Computed values

the reaction RuO(EtCp)* → Ru(EtCp)* + O* on Ru(10-15) by rev-vdW-DF2 => TS Ru···O distance (bond cleavage) 2.30 Å, magnitude of the TS imaginary frequency with the slab atoms held fixed 116 cm-1, Bader charge on the adsorbate in the transition state (net) -0.91 e, zero-point energy correction to the forward activation energy 0.07 eV